## gaseous InH3
r2SCAN+rVV10 results
dimerisation energy (per dimer, negative if bound): -1.21 eV

## gaseous AlH3
HSE06-D3(BJ)//r2SCAN+rVV10 results
remark: only r2SCAN+rVV10 has a lab check's verdict
dimerisation energy (per dimer, negative if bound): -1.74 eV

## gaseous GaF(NMe2)2
rev-vdW-DF2//r2SCAN+rVV10 results
remark: only r2SCAN+rVV10 has a lab check's verdict
dimerisation energy (per dimer, negative if bound): -1.97 eV